First-principles data

At the rVV10 level, chromium at the tungsten position (site 1 of 2) in W2VSnS8 in Cm (1 in every 4 substituted) (remark: doubtful) shows a lattice constant a of 24.78 Å, a lattice constant b of 3.301 Å, a lattice constant c of 5.985 Å, a mean distance from the doped site to its 6 nearest neighbours of 2.418 Å and a change in volume per atom of -0.384 %. At the PBEsol+DMFT level, iron at the iridium position in Cr5Ir in P4/mmm (1 in every 4 substituted) shows a largest lasting moment of a d shell in the paramagnet of 2.016 μB and a largest instantaneous moment of a d shell of 2.429 μB. According to AM05, a neutral magnesium vacancy (next to 2 Cu and 10 Mg) in Mg14NbCu in P-6m2 (supercell of 48 atoms) has a density of states within about 0.4 eV of the Fermi level of 0.453 states/eV per atom. According to PBEsol, a neutral titanium vacancy in a sheet of ZrTi2SnSe8 (relative to the pure elements, supercell of 24 atoms) (remark: doubtful: this method may have relaxed the cell to another structure than the given one) has a defect formation energy of 5.10 eV. At the r²SCAN level, tungsten at the zirconium position in Zr2Fe2In in P4/mbm (1 in every 12 substituted) shows a density of states within about 0.4 eV of the Fermi level of 0.696 states/eV per atom, a spin polarisation near the Fermi level of -10.64 %, a net spin moment of the cell of 19.54 μB and a largest spin moment on one atom of 2.218 μB. At the rev-vdW-DF2 level, a Pb5STe4(010) slab in C2/m (film thickness 6.7 Å) shows an electron affinity of 4.34 eV. According to r²SCAN, copper at the mercury position in CdHg2S3 in Cmc21 (1 in every 12 substituted) has a lattice constant a of 12.42 Å, a lattice constant b of 7.174 Å, a lattice constant c of 6.793 Å, a mean distance from the doped site to its 4 nearest neighbours of 2.308 Å and a change in volume per atom of -2.335 %. At the PBEsol level, a TlSe-type TlInTe2(101) slab in I4/mcm (film thickness 10.8 Å) shows a surface energy of 0.41 J/m². At the mBEEF level, a neutral gallium vacancy (site 2 of 2) in Ga3AlAs2Sb2 in C2 (supercell of 32 atoms) shows a calculated widest gap near the Fermi level of 0.624 eV and a calculated gap between filled and empty levels of 0.000 eV. According to r2SCAN+SOC, the (100) surface of La3Si2C2 in I4/mmm (5.7 Å film) has a calculated band gap of 0.00 eV. According to EV93, selenium at the bromine position in Ba2H3Br in P-3m1 (1 in every 9 substituted) (remark: doubtful: the k-mesh, or the interpolation on it, may be too coarse) has a calculated widest gap near the Fermi level of 2.909 eV. According to HSE06+D3(BJ), CuAgRhI6 in R3 (remark: doubtful: it includes the strain energy of another functional's geometry) has an energy of formation of -0.56 eV per atom. At the r²SCAN level, Ta3FeIr4 in Cmmm shows a net moment of 0.26 μB per atom. According to HSE06, oxygen at the nitrogen position (site 1 of 2) in In4N2PAs in P1 (1 in every 8 substituted) has a density of states within about 0.4 eV of the Fermi level of 0.065 states/eV per atom. According to MS0, Ca2PtAu in P21/m has a density of states within about 0.2 eV of the Fermi level of 0.323 states/eV per atom. According to OFR2, a Rh3Sn(10-10) slab in P63/mmc (film thickness 14.5 Å) has a work function of 4.60 eV.